Crystal	Space group	System	Method	Remark	Result	lab value
ordered CaHf<sub>0.5</sub>Zr<sub>0.5</sub>O<sub>3</sub>	P2<sub>1</sub>/c, #14	-	DFT (r2SCAN)	-	mass density 5.79 g/cm³; ΔE vs. competing phases 0 meV/atom; crystal binding energy relative to isolated atoms 6.95 eV per atom	-
FeCr<sub>7</sub>N<sub>8</sub>	P2/m, #10	-	DFT (r2SCAN)	-	enthalpy of formation -0.75 eV per atom	-
Cs<sub>4</sub>SnSe<sub>4</sub>	Pnma, #62	-	the study of doping limits (r2SCAN, against HSE06's band edges)	-	p-type pinning energy relative to the VBM 0.52 eV; n-type dopability limit below the conduction-band minimum (CBM) -0.12 eV; larger of the doping-limit offsets E<sub>C</sub> − E<sub>lim</sub>(n) and E<sub>lim</sub>(p) − E<sub>V</sub> 0.52 eV	-
Cu<sub>13</sub>Ge<sub>2</sub>	P-1, #2	-	DFT (r2SCAN)	-	computed band gap E<sub>g</sub> 0.00 eV	-
Ac3Mg3Ni2Zn	P-62m	-	DFT-PBEsol	-	elastic shear modulus 25 GPa; tensile modulus 64 GPa	-
Ce<sub>6</sub>PtZrO<sub>15</sub>	Fmmm, #69	-	hybrid DFT (HSE06)	-	computed band gap E<sub>g</sub> 1.87 eV	-
tantalum monosulfide	I4<sub>1</sub>md, #109	-	r2SCAN+rVV10	-	mass density 11.63 g/cm³; ΔE vs. competing phases 199 meV/atom; crystal binding energy relative to isolated atoms 6.57 eV per atom; D(E<sub>F</sub>) 0.45 per eV per atom	TaS (phase not stated): density 9.2 g/cm³
CsZr<sub>3</sub>Se<sub>6</sub>	Cm, #8	-	DFT (r2SCAN)	-	elastic shear modulus 13 GPa; tensile modulus 33 GPa	-
Ba2LaIn4B4N4	Fmm2	-	DFT (r2SCAN)	-	enthalpy of formation -0.97 eV per atom	-
KSc<sub>9</sub>Zr<sub>4</sub>O<sub>2</sub>	P-6m2, #187	-	DFT (r2SCAN)	-	elastic shear modulus 43 GPa; tensile modulus 108 GPa	-
La2NiGaO6	P21/c	-	r2SCAN+U	-	maximum local magnetic moment 1.09 μ_B; saturation magnetic polarisation J<sub>s</sub> 0.10 T; energetic preference for ferromagnetism over the lowest-lying alternative ordering 15 meV per magnetic atom	-
LiAs<sub>3</sub>O<sub>8</sub> (010) surface	P2<sub>1</sub>/c, #14	-	DFT (r2SCAN)	-	E<sub>surf</sub> 0.80 J m-2	-
Mn<sub>3</sub>In<sub>2</sub>Cl<sub>8</sub>	C2/m, #12	-	r2SCAN+rVV10	-	elongation of the equilibrium crystal shape 1.07; flatness of the minimum-surface-energy crystal shape 2.24; dominant facet family's share of the equilibrium crystal shape (ECS) area 49 %; weighted surface energy of the Wulff shape 0.20 J m-2; 5 nm particle formation energy -1.400 eV per atom; sphericity of the Wulff shape 0.81	-
YScS3	Pnma	(100) surface	DFT (r2SCAN)	-	E<sub>surf</sub> 0.84 J m-2	-
SnIrTe	P2<sub>1</sub>/c, #14	-	r2SCAN+rVV10	-	mass density 10.82 g/cm³; ΔE vs. competing phases 12 meV/atom; crystal binding energy relative to isolated atoms 4.92 eV per atom	-
Fe<sub>10</sub>Al	I4/mmm, #139	-	DFT (r2SCAN)	-	enthalpy of formation -0.05 eV per atom	-
LiTlO<sub>2</sub>	I4<sub>1</sub>/amd, #141	-	r2SCAN+rVV10	-	atomic volume 11.8 Å³ per atom	-
MgPt3	R-3m	-	r2SCAN+rVV10	-	mass density 14.76 g/cm³; ΔE vs. competing phases 221 meV/atom; crystal binding energy relative to isolated atoms 5.43 eV per atom; D(E<sub>F</sub>) 0.54 per eV per atom	-
Hf4Ir2Pd2Sn2SbAs	C2	-	DFT (r2SCAN)	-	mass density 11.78 g/cm³; ΔE vs. competing phases 20 meV/atom; crystal binding energy relative to isolated atoms 5.88 eV per atom	-
Zr<sub>2</sub>W<sub>3</sub>Re (102) surface	Pmma, #51	-	DFT (r2SCAN)	-	E<sub>surf</sub> 3.25 J m-2	-
Li<sub>2</sub>Ca<sub>4</sub>SiTe<sub>3</sub> (110) surface	Pmmn, #59	-	DFT (r2SCAN)	-	E<sub>surf</sub> 0.53 J m-2	-
CsBaBiTeO6	P4/nmm	-	DFT (r2SCAN)	-	enthalpy of formation -1.80 eV per atom	-
KBa<sub>3</sub>Hf<sub>2</sub>TaO<sub>10</sub>	P4/mmm, #123	-	DFT (r2SCAN)	-	mass density 7.43 g/cm³; ΔE vs. competing phases 20 meV/atom; crystal binding energy relative to isolated atoms 6.65 eV per atom	-
CsSn<sub>2</sub>Br<sub>5</sub>	I4/mcm, #140	-	r2SCAN+rVV10	-	enthalpy of formation -1.18 eV per atom	-
CaPd2O5	P-1	-	DFT (r2SCAN)	-	total magnetic moment per atom 0.00 Bohr magnetons per atom	-
Mn<sub>15</sub>O<sub>16</sub>	Immm, #71	-	r2SCAN+U	the magnetic order is undecided	maximum local magnetic moment 4.24 μ_B; saturation magnetic polarisation J<sub>s</sub> 0.17 T; energetic preference for ferromagnetism over the lowest-lying alternative ordering -57 meV per magnetic atom	-
Be<sub>3</sub>TeSe<sub>2</sub>	P3m1, #156	-	r2SCAN+rVV10	-	enthalpy of formation -0.74 eV per atom	-
Li<sub>2</sub>BeSiSe<sub>4</sub>	I-4, #82	-	DFT (r2SCAN)	-	mass density 3.62 g/cm³; ΔE vs. competing phases -6 meV/atom; crystal binding energy relative to isolated atoms 3.72 eV per atom	-
Cs6Cu3FeTa2Se4S8	Fddd	-	DFT (r2SCAN)	-	K<sub>0</sub> 18 GPa	-
NaSrBO3	P21/c	interstitial H	the study of a defect (r2SCAN, against HSE06's band edges)	-	defect formation energy E<sub>f</sub> (E<sub>F</sub> at midgap, most favorable chemical potentials) 1.45 eV	-
SbSe2	C2/m	-	r2SCAN+rVV10	-	computed difference between the minimum direct gap and the fundamental band gap of the freestanding monolayer 0.49 eV; IP of the freestanding monolayer 5.25 eV; vacuum potential step across an isolated monolayer 0.00 eV; computed E<sub>g</sub>(monolayer) − E<sub>g</sub>(bulk) 0.39 eV; total magnetic moment per area of an isolated single layer 0 μB per nm²	-
Bi<sub>2</sub>SF<sub>4</sub>	P-3m1, #164	-	r2SCAN+rVV10	-	mass density 6.54 g/cm³; ΔE vs. competing phases 336 meV/atom; crystal binding energy relative to isolated atoms 3.48 eV per atom	-